Computed values

Al1 B6 O18 Sc1 Sr6 [R-3] (600 K) was studied in r2SCAN, where its median free path of the heat carriers equals 12 nm, its median group velocity of heat-carrying phonons equals 3.3 km/s and its median lifetime of heat-carrying phonons equals 3.4 ps.